orthorhombic cesium sodium potassium chloride CsNaK<sub>2</sub>Cl<sub>4</sub> in Amm2 by PET-MAD-S 1.6 (machine-learned potential) (remark: doubtful: the cell and its end members may not have kept one structure) -> ΔH<sub>mix</sub> relative to CsKCl<sub>2</sub> (Cmcm) and NaKCl<sub>2</sub> (Cmcm) 47.40 meV/atom